First-principles data

Task: estimate the DFT (r2SCAN) result for the (311) Y5Au2 surface [C2/c].
Answer: E_vac − E_F 2.7 eV

Q: What does DFT (r2SCAN) give for the (2-1-11) surface of Cu8In [P-31m]?
A: The E_vac − E_F is 4.7 eV.

Task: estimate the DFT (r2SCAN) result for the (10-13) Mn3Ir surface [P6_3/mmc].
Answer: E_vac − E_F 4.2 eV

Q: What does DFT (r2SCAN) give for the (021) MgRh2P surface [Cmcm]?
A: The E_vac − E_F is 4.5 eV.